DFT results

Crystal & Case & Theory & Remark & Magnitude of the difference between its faces' vacuum levels [eV] \\
\hline
a free-standing (011) film of 8 cation layers cut from monoclinic (P21/c) ZrO2 & with 1 NH3 taken up on each face per 38 Å² cell & r²SCAN on r²SCAN+rVV10 geometries & not checked against measurements; sensitive to the arrangement of H & 0.01 \\
unsupported 6-cation-layer HfO2 (110) slab cleaved from the tetragonal P42/nmc phase & Miller indices referred to a 3.6 × 3.6 × 5.2 Å cell, 4 H2O adsorbed per 26 Å² surface cell on each side & r²SCAN+rVV10 & not checked against measurements; some molecules are loosely bound and turn easily; sensitive to the arrangement of H & 0.01 \\
unsupported 8-cation-layer Hf0.5Zr0.5O2 (100) slab cleaved from the tetragonal P42/nmc phase & Miller indices referred to a 3.6 × 3.6 × 5.2 Å cell, alternating Hf and Zr planes, 1 O replaced by NH per 37 Å² cell on each surface & HSE06 on r²SCAN+rVV10 geometries & not checked against measurements; the film left that phase as it relaxed, and what it became depends on the search; sensitive to the arrangement of H & 0.00 \\